Calculated properties

1. TlScF4 (P4/mmm, #123), +3% uniaxial strain along [001], other dimensions held: GGA-PBEsol (remark: without LO-TO splitting) highest phonon wavenumber at q = 0 (without LO–TO splitting) 512 1/cm
2. Ag3Cu4Al3 (P3m1): GGA-PBEsol (remark: doubtful) average DOS within approximately ±0.2 eV of the Fermi level 0.215 states/eV per atom